First-principles data

* Si(111), with one F on each top Si atom, etch step ClF(g) → Cl (on the site's own Si) + F (on the site's own Si), with the surface's Si-Si (the named bond) and Si-F parted, and Si-F formed (the first reaction of ClF near the Si-Si back bond of (*Si)3SiF), 1.15 nm² cell: rev-vdW-DF2//r2SCAN+rVV10 (remark: r2SCAN+rVV10 missed its lab check on barriers; another bond may react more easily) activation barrier relative to the adsorbed state 0.36 eV, energy of the transition state relative to the isolated reactants 0.25 eV, E_a,rev 3.87 eV, overall activation energy, taken as the largest climb from any state to a later one 0.36 eV
* amorphous SiO2 with 4.1 F per nm², ligand transfer F* + SOCl2 → Cl* + SOFCl, which hands Cl to a top Si atom (originally bonded to 3 O and 1 F), 1.45 nm² cell: HSE06-D3(BJ)//r2SCAN+rVV10 (remark: r2SCAN+rVV10 missed its lab check on barriers; one patch of a glass that a learned potential made; the surface is metastable, as it has a lower form) activation barrier relative to the adsorbed state 2.55 eV, energy of the transition state relative to the isolated reactants 1.99 eV, E_a,rev (from the adsorbed products) 1.93 eV, E_a,overall (largest rise from any state to a later one, incl. desorption) 2.55 eV
* Ge(100)-(2×1), with one H on each dimer atom, reaction Ge-H* + Hf(NEtMe)4 → Ge-NEtMe* + HfH(NEtMe)3 (ligand's swap with surface hydrogen), 1.28 nm² cell: RPBE//r2SCAN+rVV10 (remark: not checked against measurements; crowded by its periodic images) activation barrier, largest rise from a minimum to a saddle 1.78 eV, apparent activation energy (TS relative to the separated reactants) 2.43 eV, reverse activation barrier, largest minimum-to-saddle rise 0.13 eV
* otherwise pristine GaAs(001)-(2×4)β2, reaction H2(g) + CH3* → H* + CH4(g) (exchange with a surface group; the molecule's H atom bonds to the surface group's C atom, and the rest of the molecule stays on the surface) at a surface Ga atom at the trench's edge, neighbouring As site occupied by H, cell area 2.55 nm²: rev-vdW-DF2//r2SCAN+rVV10 (remark: not checked against measurements) activation barrier relative to the adsorbed state 1.46 eV, apparent activation energy (TS relative to the separated reactants) 1.40 eV, activation energy of the reverse reaction starting from the adsorbed products 1.38 eV, E_a,overall incl. desorption (largest energy increase from any state to a later one) 1.46 eV